| formula | case | theory | remark | ionization potential [eV] |
|---|---|---|---|---|
| GeSb2Se4 | nanosheet | r²SCAN | doubtful | 4.93 |